Simulation summary

Compound & Symmetry & System & Theory & Remark & Surface energy [J/m2] \\
\hline
FeCoSi$_{2}$ & R3 & (20$\bar{2}$5) slab & r²SCAN & - & 2.3 \\
calcium dihydride (CaH$_{2}$) & P4$_{2}$/mnm & (210) slab & r²SCAN & - & 0.4 \\
Zr$_{6}$Ta$_{2}$O$_{17}$ & Ima2 & (100) slab & r²SCAN & - & 1.6 \\
Sr$_{2}$AlRhO$_{6}$ & Fm$\bar{3}$m & (110) slab & r²SCAN & - & 1.4 \\
Sr2MgBi2 & Cmc21 & (021) surface & r²SCAN+rVV10 & may be polar & 0.7 \\
Ag$_{3}$SnGe$_{3}$SiP$_{6}$ & Cm & (141) slab & r²SCAN+rVV10 & may be polar & 1.1 \\
CsTaI6 & C2/c & (10-1) surface & r²SCAN+rVV10 & - & 0.1 \\
Na4(CN)2(CN2) & I-42d & (301) surface & r²SCAN & perhaps lowered by a distortion & 0.2 \\